Task: estimate the r²SCAN result for orthorhombic F2 Pd1 (Immm, #71).
Answer: largest atomic moment 1.27 μB, magnetisation 0.00 T and lead of parallel spins over the best other order -121 meV per magnetic atom

Q: What does r2SCAN+U give for monoclinic H4 Mn1 O16 P4 Tl2 (C2/m, #12) (remark: the magnetic order is undecided)?
A: The largest atomic moment is 3.93 μB, the magnetisation is 0.10 T, the size of the spin polarisation at Fermi level is 100 % and the lead of parallel spins over the best other order is 1 meV per magnetic atom.

Q: What does r2SCAN+rVV10 give for orthorhombic Br2 Cl2 Cu1 Rb2 (Cmce, #64) (remark: the magnetic order is undecided)?
A: The largest atomic moment is 0.55 μB, the magnetisation is 0.00 T and the lead of parallel spins over the best other order is -1 meV per magnetic atom.

Task: estimate the r2SCAN+U result for KTi2F7 (Amm2).
Answer: largest atomic moment 0.74 μB, magnetisation 0.00 T and lead of parallel spins over the best other order -6.4 meV per magnetic atom

Task: estimate the r2SCAN+U result for monoclinic Co3 Li7 O10 (C2/m, #12) (remark: the magnetic order is undecided).
Answer: largest atomic moment 0.94 μB, magnetisation 0.29 T, size of the spin polarisation at Fermi level 100 % and lead of parallel spins over the best other order 2 meV per magnetic atom

Q: What does r²SCAN give for tetragonal As2 Mg1 Mn3 (P4/nmm, #129)?
A: The largest atomic moment is 3.99 μB, the magnetisation is 0.00 T, the size of the spin polarisation at Fermi level is 0.0 % and the lead of parallel spins over the best other order is -110 meV per magnetic atom.

Q: What does r²SCAN give for KSrNbTcO6 (P4/nmm)?
A: The largest atomic moment is 1.53 μB, the magnetisation is 0.00 T and the lead of parallel spins over the best other order is -132 meV per magnetic atom.

Task: estimate the r²SCAN result for monoclinic Cs2 H1 Ni1 O5 P1 (P2₁/m, #11) (remark: the magnetic order is undecided).
Answer: largest atomic moment 1.63 μB, magnetisation 0.14 T and lead of parallel spins over the best other order 0.0 meV per magnetic atom

Q: What does r2SCAN+U give for Sr2FeRuO6 (P21/c)?
A: The largest atomic moment is 3.93 μB, the magnetisation is 0.00 T and the lead of parallel spins over the best other order is -61 meV per magnetic atom.

Task: estimate the GGA-PBE result for MnGa3As4 (I-42m).
Answer: largest atomic moment 3.56 μB, magnetisation 0.25 T, size of the spin polarisation at Fermi level 100 % and lead of parallel spins over the best other order 44 meV per magnetic atom

Task: estimate the r²SCAN result for monoclinic Cr1 Ge1 (C2/m, #12).
Answer: largest atomic moment 2.73 μB, magnetisation 0.00 T, size of the spin polarisation at Fermi level 0.0 % and lead of parallel spins over the best other order -232.5 meV per magnetic atom

Task: estimate the r²SCAN result for orthorhombic Cu3 O7 Sr2 Y1 (Pmmm, #47).
Answer: largest atomic moment 0.38 μB, magnetisation 0.00 T, size of the spin polarisation at Fermi level 0.0 % and lead of parallel spins over the best other order -19 meV per magnetic atom